Q: What does r2SCAN give for an O atom (bonded to 2 In and 1 Zn at 1.90 to 2.13 Å) in low-density a-InGaZnO4 model with ρ = 5.24 g·cm⁻³ (defect-free, melt-quenched sample 5) (remark: such values missed their lab check; a learned potential made the glass)?
A: The electric quadrupole coupling constant C_Q of the O-17 nucleus is 5.49 MHz and the asymmetry parameter η of the electric field gradient tensor is 0.55.

Task: estimate the HSE06 result for the O-O pair (O_i–O_i) in α-quartz silicon dioxide in P3_221 (charge +1, spin 1/2, about C2 symmetry, nucleus: O with 2 Si at 1.62 to 1.63 Å, 2.57 Å from the atom with the most spin, mean of 2 alike).
Answer: ¹⁷O HFC principal value A_ii (lowest in magnitude) -4.50 MHz, intermediate-magnitude principal value of the ¹⁷O hyperfine tensor -4.58 MHz, oxygen-17 hyperfine interaction tensor eigenvalue farthest from zero -11.8 MHz and core spin-polarisation contribution to A_iso(¹⁷O) 1.57 MHz